Calculated properties

SCAN predicts that antiperovskite AlLa₃N [Pm3̄m] has a formation energy from the elements of -0.88 eV per atom.

r2SCAN+rVV10 predicts that W₂S₅ [P3] has a density ρ of 6.60 g/cm^3, an E_compound − E_competing phases of 17 meV atom⁻¹ and a cohesive energy of the solid of 5.37 eV per atom.